Relaxed structures from a DFT study of the reaction Si-F + H2S → Si-SH + HF of one molecule with one Si-F bond in fluorosilicate glass (SiOF) with 7% F (modelled as Si36F8O68)

They can include metastable forms, forms that only their symmetry keeps from distorting, and reference structures, such as a clean host or a free molecule. Many lattices were held, and may come from another functional. Learned potentials proposed many of the starting structures, and made any amorphous part.

A cell of the film after the reaction, with the volatile product taken out (7 F, 1 H, 68 O, 1 S and 36 Si atoms), relaxed in r2SCAN+rVV10:
113
Lattice="11.7977 -0.0413 0.3888 -0.0411 11.6705 -0.2597 0.3926 -0.262 12.277" pbc="T T T"
O 0.193 0.195 0.091
Si 7.293 6.868 0.204
Si 2.635 3.982 0.357
O 4.001 4.89 0.364
Si 5.784 9.382 0.378
O 3.029 2.455 0.763
O 9.738 4.119 0.855
O 6.329 7.959 0.878
O 4.287 9.55 0.919
Si 2.755 9.115 1.008
O 6.737 10.537 0.963
O 9.63 0.941 1.134
Si 6.567 0.46 1.164
O 1.903 10.467 1.236
Si 0.44 11.115 1.223
O 4.989 0.755 1.322
O 8.244 6.27 1.343
O 1.55 4.521 1.42
Si 4.042 1.908 1.897
Si 8.743 4.853 1.896
O 11.113 9.94 1.879
F 10.63 7.434 2.01
O 7.392 3.961 2.056
O 2.518 8.072 2.21
O 7.406 1.099 2.396
O 4.96 3.134 2.408
F 0.404 0.522 2.647
Si 9.009 1.119 2.594
F 5.557 5.634 2.804
Si 6.065 4.141 2.947
Si 10.787 8.734 2.899
Si 1.291 4.582 3.026
O 3.225 1.398 3.199
O 9.532 2.409 3.353
O 9.446 4.987 3.351
F 9.469 -0.093 3.492
O 1.224 6.123 3.463
Si 1.621 7.677 3.483
O 0.252 8.554 3.495
O 11.723 3.795 3.836
O 2.494 3.851 3.826
O 9.451 8.956 3.759
Si 10.136 3.707 4.084
Si 2.883 2.397 4.436
O 6.332 3.872 4.515
O 2.451 8.007 4.821
S 4.864 10.601 4.792
O 7.896 10.692 5.101
O 6.563 1.356 5.181
H 5.19 9.373 5.233
Si 8.889 9.433 5.194
O 1.654 1.819 5.266
O 4.181 2.55 5.392
Si 5.78 2.729 5.513
O 9.763 3.607 5.647
Si 6.587 11.526 5.553
F 8.062 8.226 5.804
O 0.486 11.3 5.837
O 10.103 9.753 6.192
Si 2.109 8.192 6.382
Si 0.817 1.179 6.467
O 0.601 8.744 6.56
Si 11.498 10.039 6.938
F 6.076 3.19 6.994
O 3.172 9.235 6.986
O 11.244 1.948 7.056
Si 9.907 2.844 7.069
O 2.249 6.771 7.133
O 6.731 0.08 7.421
O 8.665 1.861 7.381
O 1.655 1.292 7.834
O 9.967 3.967 8.215
Si 7.828 0.844 8.332
Si 3.779 9.88 8.327
Si 1.736 5.974 8.436
O 3.752 -0.191 8.513
O 5.31 9.379 8.537
O 11.213 10.481 8.467
O 2.583 4.608 8.573
O 11.973 5.621 8.642
O 8.776 11.424 8.726
Si 2.783 1.019 8.933
O 9.521 6.391 9.114
O 3.672 2.328 9.195
Si 10.532 5.131 9.165
O 7.153 7.593 9.236
Si 9.909 10.524 9.422
O 7.079 1.622 9.533
O 9.372 9.016 9.588
O 2.894 9.349 9.592
Si 3.392 3.825 9.724
Si 5.837 8.396 9.716
O 1.987 6.854 9.775
Si 8.684 7.58 9.806
O 4.807 4.55 10.068
O 4.577 7.438 10.142
F 2.041 0.629 10.274
Si 3.027 7.927 10.371
O 10.716 4.522 10.659
O 10.342 11.185 10.824
O 6.22 9.258 11.036
Si 7.367 2.049 11.059
O 8.755 2.866 11.103
O 2.496 3.757 11.099
O 8.646 7.302 11.395
O 11.214 2.024 11.54
Si 5.557 4.466 11.51
O 6.174 2.972 11.625
Si 10.222 3.314 11.607
O 6.753 5.516 11.717
O 2.681 8.115 11.924
O 7.46 0.748 12.007
Si 11.024 0.527 12.155

A cell of the film after the gas was taken out (8 F, 68 O and 36 Si atoms), relaxed in r2SCAN+rVV10:
112
Lattice="11.7977 -0.0413 0.3888 -0.0411 11.6705 -0.2597 0.3926 -0.262 12.277" pbc="T T T"
O 0.253 0.311 0.246
Si 7.27 6.909 0.222
Si 2.634 4.045 0.329
O 4.009 4.94 0.351
Si 5.747 9.421 0.368
O 3.014 2.506 0.701
O 9.723 4.184 0.872
O 6.275 7.99 0.868
O 4.26 9.6 0.934
O 6.714 10.571 0.945
Si 2.738 9.128 1.04
Si 6.548 0.495 1.125
O 4.965 0.786 1.241
O 9.625 0.896 1.209
Si 0.426 11.139 1.34
O 1.555 4.578 1.399
O 8.191 6.31 1.386
O 1.87 10.452 1.353
Si 4.009 1.926 1.831
Si 8.705 4.889 1.913
O 11.06 9.982 1.909
O 7.37 3.971 2.05
F 10.633 7.454 1.963
O 2.543 8.031 2.202
O 7.353 1.153 2.372
O 4.926 3.134 2.383
Si 8.948 1.119 2.64
F 0.359 0.476 2.821
Si 10.784 8.729 2.889
Si 6.084 4.022 3.014
Si 1.279 4.593 3.002
O 3.165 1.38 3.103
F 5.591 5.522 3.113
O 9.493 2.409 3.39
O 9.403 5 3.371
O 1.223 6.119 3.49
Si 1.635 7.671 3.481
O 0.271 8.553 3.453
F 9.29 -0.091 3.596
O 2.464 3.825 3.793
O 11.698 3.803 3.758
O 9.466 8.895 3.786
Si 10.124 3.721 4.076
Si 2.822 2.349 4.365
O 6.425 3.501 4.505
O 2.45 8.027 4.819
O 7.662 10.33 5.1
O 6.349 0.974 5.218
O 1.579 1.784 5.183
Si 8.858 9.262 5.232
O 4.119 2.445 5.329
Si 5.72 2.439 5.492
O 9.824 3.651 5.654
F 5.182 10.476 5.754
O 0.348 11.344 5.832
Si 6.549 11.268 5.772
F 8.258 7.937 5.855
O 9.99 9.798 6.244
Si 0.797 1.196 6.448
Si 2.074 8.267 6.363
O 0.535 8.762 6.462
Si 11.425 10.048 6.938
F 6.021 2.87 6.982
O 3.059 9.386 6.966
O 11.304 2.06 7.148
Si 9.943 2.919 7.09
O 2.244 6.881 7.174
O 8.71 1.907 7.361
O 6.96 -0.041 7.55
O 1.744 1.246 7.742
O 9.928 4.057 8.224
Si 3.763 9.906 8.314
Si 7.953 0.908 8.391
Si 1.736 6.033 8.445
O 2.608 4.678 8.546
O 5.272 9.33 8.5
O 11.242 10.422 8.501
O 3.824 -0.157 8.591
O 11.979 5.653 8.645
Si 2.799 1.037 8.921
O 9.012 -0.026 9.157
O 3.642 2.372 9.195
Si 10.538 5.188 9.192
O 9.557 6.474 9.182
O 7.147 7.612 9.278
O 7.11 1.703 9.516
Si 9.99 10.567 9.512
O 9.302 9.113 9.635
O 2.884 9.362 9.579
Si 3.393 3.88 9.705
Si 5.808 8.403 9.719
O 1.965 6.877 9.811
Si 8.677 7.646 9.854
O 4.824 4.572 10.054
F 1.976 0.665 10.223
O 4.555 7.45 10.179
Si 3.008 7.959 10.388
O 10.743 4.535 10.667
O 10.509 11.131 10.927
O 6.168 9.304 11.025
Si 7.379 2.098 11.055
O 8.761 2.921 11.12
O 2.489 3.844 11.075
O 8.642 7.366 11.444
Si 5.566 4.5 11.501
O 11.192 2.041 11.623
O 6.178 3.004 11.63
Si 10.226 3.352 11.636
O 6.766 5.548 11.707
O 2.65 8.182 11.935
O 7.479 0.778 11.98
Si 11.065 0.547 12.256

A cell of the film with the gas or its products, at a minimum along the reaction's path (8 F, 2 H, 68 O, 1 S and 36 Si atoms), relaxed in r2SCAN+rVV10:
115
Lattice="12.0532 0.0236 -0.2607 0.0233 12.0602 -0.1696 -0.2632 -0.1715 11.6149" pbc="T T T"
O 5.664 3.647 -0.162
Si 4.074 11.242 -0.086
O 10.857 2.538 0.116
O 3.185 7.278 0.053
O 8.929 0.784 0.456
O 11.041 8.462 0.459
O 5.569 11.018 0.517
O 7.074 7.087 0.637
O 3.485 2.53 0.913
O 3.141 12.032 0.97
Si 4.655 3.649 1.087
Si 9.853 1.873 1.214
O 3.985 5.084 1.246
Si 3.325 6.528 1.466
Si 2.911 1.374 1.899
O 8.841 2.944 1.868
O 1.827 6.444 2.041
Si 10.638 8.369 2.019
Si 6.06 11.202 2.035
Si 7.83 6.974 2.064
O 1.357 1.573 2.237
O 8.358 5.464 2.245
O 9.081 7.986 2.154
F 7.431 10.445 2.218
O 10.785 1.211 2.337
O 5.496 3.243 2.426
O 4.262 7.292 2.548
O 6.245 0.699 2.571
O 11.529 7.209 2.717
O 10.937 9.818 2.673
O 4.909 10.555 2.948
Si 8.859 4.13 2.964
Si 0.185 1.266 3.303
O 3.802 1.426 3.274
Si 5.369 1.87 3.286
Si 0.903 6.526 3.35
O 6.788 7.285 3.254
O 10.365 4.286 3.499
Si 5.279 7.276 3.81
O 0.428 11.865 3.781
O 0.768 5.016 3.9
Si 11.486 10.671 3.934
O 7.926 3.762 4.235
O 2.695 9.752 4.207
Si 11.741 4.03 4.279
Si 4.286 10.013 4.317
O 0.164 2.47 4.389
O 1.604 7.402 4.513
O 5.009 8.612 4.683
O 10.235 11.323 4.714
O 5.975 2.094 4.767
O 5.038 6.028 4.826
O 8.519 1.282 4.964
Si 7.491 2.515 5.149
Si 1.679 8.888 5.141
O 0.25 9.628 5.142
F 7.419 10.001 5.529
O 4.536 11.098 5.475
Si 9.562 0.383 5.821
O 11.572 4.408 5.844
F 11.346 6.999 6.081
F 10.649 1.368 6.41
Si 4.782 5.835 6.413
F 7.513 2.929 6.673
O 3.666 4.659 6.653
O 2.18 8.784 6.67
Si 11.879 5.68 6.784
O 8.822 11.727 6.874
Si 7.626 10.655 6.96
O 4.212 7.176 7.094
Si 4.716 11.143 7.072
O 6.146 5.445 7.17
O 1.407 5.862 7.306
O 6.281 11.44 7.382
Si 3.394 8.43 7.676
O 3.755 0.261 7.808
Si 2.516 4.783 7.779
O 4.371 9.718 7.753
O 7.998 9.467 7.988
O 1.715 3.421 8.112
O 8.512 5.476 8.227
O 11.147 5.492 8.19
H -0.129 9.756 8.164
S 0.409 10.983 8.165
Si 6.941 5.258 8.557
H 11.746 11.389 8.973
F 3.237 5.256 9.116
Si 9.845 5.448 9.128
O 6.666 3.797 9.182
O 2.886 8.08 9.166
Si 3.594 0.927 9.267
O 4.517 2.254 9.315
O 11.711 2.373 9.266
Si 1.222 2.691 9.472
Si 8.396 9.676 9.55
O 2.063 1.333 9.599
O 9.273 1.486 9.658
O 6.542 6.351 9.67
O 9.968 9.342 9.778
O 8.055 11.214 9.865
O 9.84 4.091 9.982
Si 10.368 2.581 10.137
Si 5.853 2.75 10.083
O 9.907 6.707 10.144
F 0.1 7.976 10.17
O 4.074 11.908 10.187
O 6.758 1.45 10.409
Si 8.16 0.67 10.526
Si 10.686 8.08 10.497
O 7.591 8.669 10.495
F 1.511 3.68 10.681
Si 3.458 8.24 10.668
O 5.066 8.189 10.684
Si 6.509 7.51 10.781
O 3.044 9.694 11.233

A cell of the film with the gas or its products, at a minimum along the reaction's path (8 F, 2 H, 68 O, 1 S and 36 Si atoms), relaxed in r2SCAN+rVV10:
115
Lattice="12.0532 0.0236 -0.2607 0.0233 12.0602 -0.1696 -0.2632 -0.1715 11.6149" pbc="T T T"
Si 4.088 11.304 -0.137
O 10.859 2.67 0.048
O 2.775 7.342 0.03
O 8.932 0.92 0.412
O 7.433 7.053 0.408
O 5.595 11.15 0.45
O 11.181 8.242 0.474
O 3.511 2.593 0.824
Si 4.598 3.786 1.017
O 3.115 0.038 1.073
Si 9.877 2 1.159
O 3.85 5.188 1.182
Si 3.169 6.608 1.454
Si 2.925 1.453 1.82
O 8.862 3.056 1.837
Si 7.933 7.043 1.947
Si 10.712 8.367 2.013
Si 6.058 11.347 1.977
O 1.375 1.676 2.15
O 9.121 8.117 2.148
O 1.742 6.47 2.155
F 7.416 10.583 2.21
O 10.817 1.345 2.284
O 8.49 5.578 2.284
O 5.458 3.401 2.352
O 4.164 7.444 2.416
O 6.249 0.85 2.487
O 11.092 9.845 2.56
O 11.494 7.244 2.882
O 4.871 10.719 2.865
Si 8.939 4.21 2.961
O 6.718 7.342 2.962
Si 0.224 1.36 3.235
O 3.81 1.536 3.198
Si 5.368 2.016 3.204
O 10.456 4.299 3.472
Si 0.888 6.608 3.507
Si 5.255 7.374 3.621
O 0.472 11.945 3.678
Si 11.538 10.744 3.825
O 0.816 5.119 4.118
O 7.999 3.845 4.229
Si 11.782 4.053 4.337
O 2.745 9.886 4.276
Si 4.342 10.123 4.255
O 0.258 2.522 4.366
O 5.088 8.712 4.51
O 10.221 11.389 4.5
O 4.997 6.13 4.644
O 1.643 7.552 4.581
O 5.978 2.237 4.683
O 8.489 1.329 4.913
Si 7.499 2.595 5.104
O 0.276 9.787 5.145
Si 1.705 9.043 5.204
O 4.708 11.167 5.417
F 7.568 9.855 5.608
Si 9.585 0.414 5.672
O 11.51 4.362 5.905
F 11.296 6.962 5.884
F 10.726 1.36 6.226
Si 4.728 5.934 6.233
O 3.595 4.779 6.495
F 7.501 2.97 6.638
Si 11.8 5.723 6.737
O 2.185 8.978 6.752
O 8.965 11.719 6.765
O 4.168 7.288 6.897
O 6.092 5.544 6.994
Si 7.784 10.646 6.965
Si 4.872 11.198 7.015
O 1.329 5.924 7.263
O 6.436 11.463 7.325
Si 3.47 8.526 7.635
O 3.908 0.322 7.734
Si 2.475 4.857 7.662
O 4.49 9.78 7.698
O 1.719 3.471 7.997
O 8.422 5.55 8.148
O 11.029 5.658 8.119
O 8.182 9.575 8.099
Si 6.841 5.385 8.414
F 3.235 5.325 8.982
O 6.507 3.946 9.056
Si 9.744 5.592 9.073
H 11.777 9.917 9.122
Si 3.582 0.964 9.176
O 11.691 2.507 9.191
O 3.112 8.102 9.152
O 4.435 2.327 9.332
Si 1.223 2.703 9.337
O 2.004 1.292 9.351
O 6.409 6.531 9.468
S 0.087 8.605 9.493
O 9.234 1.625 9.614
Si 8.151 9.853 9.704
O 9.795 4.226 9.921
O 7.839 11.422 9.851
Si 5.767 2.923 10.037
O 9.701 6.884 10.046
Si 10.348 2.724 10.071
O 3.985 -0.131 10.273
O 6.732 1.697 10.44
O 7.004 8.952 10.36
O 9.552 9.5 10.403
Si 8.103 0.857 10.506
Si 10.53 8.203 10.527
F 1.661 3.585 10.578
Si 6.413 7.507 10.744
Si 3.402 8.202 10.732
F 0.321 6.035 10.819
H 1.124 6.463 11.116
O 4.885 7.761 11.152
O 3.131 9.709 11.226
O 5.323 3.715 11.373

A cell of the film after the reaction, with the volatile product taken out (7 F, 1 H, 68 O, 1 S and 36 Si atoms), relaxed in r2SCAN+rVV10:
113
Lattice="12.0532 0.0236 -0.2607 0.0233 12.0602 -0.1696 -0.2632 -0.1715 11.6149" pbc="T T T"
Si 4.073 11.288 -0.166
O 10.884 2.651 0.049
O 2.827 7.359 0.026
O 8.928 0.939 0.423
O 7.41 7.033 0.408
O 5.562 11.078 0.445
O 11.16 8.293 0.48
O 3.465 2.563 0.779
O 3.087 0.006 1.046
Si 4.538 3.773 0.986
Si 9.88 2.014 1.165
O 3.766 5.151 1.184
Si 3.124 6.602 1.424
Si 2.89 1.425 1.785
O 8.88 3.102 1.812
Si 7.914 7.058 1.946
Si 10.681 8.397 2.021
Si 6.037 11.322 1.962
O 1.342 1.647 2.13
O 1.689 6.495 2.126
O 9.089 8.152 2.128
F 7.407 10.581 2.197
O 10.794 1.362 2.31
O 5.417 3.378 2.307
O 8.506 5.612 2.306
O 6.215 0.836 2.43
O 4.137 7.388 2.421
O 11.064 9.868 2.584
O 11.451 7.258 2.88
O 4.867 10.711 2.878
Si 8.917 4.226 2.968
O 6.698 7.359 2.956
Si 0.211 1.365 3.245
O 3.776 1.513 3.161
Si 5.332 1.995 3.158
Si 0.852 6.622 3.485
O 10.408 4.285 3.554
Si 5.233 7.353 3.613
O 0.448 11.958 3.707
Si 11.519 10.754 3.856
O 0.776 5.133 4.098
O 7.923 3.846 4.188
O 2.719 9.883 4.25
Si 4.319 10.107 4.255
O 0.268 2.539 4.363
Si 11.772 4.059 4.359
O 5.047 8.688 4.508
O 10.205 11.391 4.544
O 5.936 2.206 4.641
O 5.025 6.102 4.641
O 1.609 7.553 4.567
O 8.463 1.34 4.862
Si 7.45 2.586 5.063
Si 1.692 9.039 5.193
O 0.264 9.79 5.161
O 4.668 11.146 5.428
F 7.513 9.95 5.593
Si 9.55 0.45 5.666
O 11.548 4.365 5.938
F 11.33 6.966 5.946
F 10.682 1.418 6.203
Si 4.762 5.915 6.229
O 3.636 4.752 6.495
F 7.449 2.952 6.599
O 2.204 8.959 6.729
Si 11.853 5.718 6.772
O 8.903 11.804 6.774
O 4.194 7.269 6.883
O 6.131 5.539 6.993
Si 7.734 10.717 6.965
Si 4.824 11.196 7.024
O 1.385 5.912 7.283
O 6.379 11.514 7.344
Si 3.483 8.501 7.618
O 3.823 0.293 7.741
Si 2.526 4.832 7.669
O 4.493 9.764 7.706
O 1.743 3.457 7.999
O 8.47 5.538 8.144
O 8.152 9.625 8.072
O 11.108 5.662 8.182
Si 6.88 5.391 8.413
F 3.301 5.277 8.986
O 6.548 3.961 9.075
Si 9.777 5.588 9.084
O 3.108 8.062 9.12
Si 3.587 0.981 9.182
O 11.686 2.495 9.175
O 4.471 2.33 9.258
Si 1.217 2.725 9.348
O 2.023 1.335 9.436
O 6.463 6.555 9.45
S 0.167 8.361 9.53
O 9.218 1.652 9.621
Si 8.197 9.883 9.678
H 0.439 9.612 9.945
O 7.852 11.441 9.857
Si 5.766 2.936 10.023
O 9.837 4.237 9.952
Si 10.358 2.717 10.077
O 9.741 6.881 10.06
O 4.031 -0.088 10.287
O 9.639 9.547 10.307
O 7.121 8.944 10.388
Si 8.095 0.877 10.519
O 6.723 1.715 10.462
Si 10.551 8.221 10.524
F 1.567 3.689 10.562
Si 6.445 7.528 10.731
Si 3.402 8.193 10.703
O 4.923 7.852 11.082
O 3.086 9.724 11.12
O 5.257 3.724 11.336

A cell of the film after the reaction, with the volatile product taken out (7 F, 1 H, 68 O, 1 S and 36 Si atoms), relaxed in r2SCAN+rVV10:
113
Lattice="12.0532 0.0236 -0.2607 0.0233 12.0602 -0.1696 -0.2632 -0.1715 11.6149" pbc="T T T"
Si 4.136 11.332 -0.149
O 2.827 7.412 0.031
O 10.888 2.639 0.05
O 8.926 0.932 0.423
O 7.415 6.995 0.427
O 11.143 8.263 0.474
O 5.627 11.139 0.469
O 3.469 2.61 0.805
Si 4.562 3.802 0.999
O 3.143 0.044 1.06
O 3.813 5.201 1.143
Si 9.882 2.005 1.165
Si 3.14 6.631 1.418
Si 2.905 1.455 1.799
O 8.885 3.094 1.817
Si 7.914 7.042 1.966
Si 10.684 8.376 2.019
Si 6.066 11.37 1.998
O 1.349 1.641 2.127
O 1.705 6.484 2.113
O 9.092 8.132 2.142
O 10.798 1.353 2.31
O 5.414 3.425 2.344
O 8.489 5.595 2.349
F 7.437 10.64 2.262
O 4.135 7.416 2.432
O 6.222 0.885 2.477
O 11.071 9.848 2.575
O 11.464 7.24 2.872
O 4.883 10.739 2.886
Si 8.933 4.208 2.983
O 6.696 7.37 2.965
Si 0.217 1.353 3.24
O 3.773 1.555 3.186
Si 5.328 2.04 3.196
O 10.437 4.283 3.533
Si 0.869 6.611 3.475
Si 5.232 7.375 3.625
O 0.451 11.944 3.698
Si 11.521 10.74 3.844
O 0.803 5.122 4.09
O 7.971 3.809 4.222
O 2.719 9.888 4.237
Si 11.794 4.05 4.348
Si 4.317 10.129 4.255
O 0.28 2.525 4.361
O 5.048 8.712 4.516
O 10.203 11.376 4.527
O 1.621 7.548 4.556
O 5.926 2.247 4.683
O 5.022 6.127 4.655
O 8.423 1.286 4.904
Si 7.456 2.569 5.101
Si 1.7 9.037 5.182
O 0.267 9.778 5.153
O 4.644 11.167 5.434
F 7.489 9.916 5.594
Si 9.542 0.408 5.675
O 11.566 4.357 5.924
F 11.312 6.953 5.97
F 10.662 1.391 6.208
Si 4.774 5.932 6.245
O 3.65 4.766 6.51
F 7.472 2.943 6.635
O 2.216 8.955 6.716
Si 11.856 5.702 6.776
O 8.927 11.727 6.781
O 4.215 7.282 6.917
O 6.146 5.546 6.996
Si 7.718 10.682 6.964
Si 4.821 11.218 7.028
O 1.387 5.918 7.284
O 6.384 11.521 7.327
Si 3.485 8.519 7.627
Si 2.531 4.839 7.673
O 4.486 9.789 7.717
O 3.838 0.324 7.754
O 1.752 3.462 8.004
O 8.495 5.532 8.127
O 8.086 9.581 8.079
O 11.131 5.595 8.192
Si 6.908 5.398 8.411
F 3.285 5.299 8.998
O 6.569 3.978 9.089
Si 9.792 5.564 9.084
O 3.1 8.09 9.135
Si 3.609 1.01 9.196
O 11.698 2.492 9.179
O 4.484 2.367 9.265
Si 1.226 2.736 9.358
O 6.513 6.571 9.446
O 2.047 1.357 9.463
O 9.24 1.622 9.616
S 0.192 8.519 9.57
Si 8.2 9.861 9.679
H 0.752 7.332 9.855
O 7.867 11.422 9.854
Si 5.792 2.943 10.03
O 9.822 4.211 9.954
Si 10.365 2.7 10.077
O 9.762 6.854 10.062
O 9.672 9.526 10.235
O 4.081 -0.048 10.299
O 6.742 1.705 10.436
Si 8.108 0.86 10.512
Si 10.569 8.204 10.511
O 7.157 8.936 10.456
F 1.56 3.72 10.562
Si 6.474 7.512 10.749
Si 3.437 8.228 10.713
O 4.942 7.819 11.075
O 3.178 9.757 11.145
O 5.305 3.709 11.365
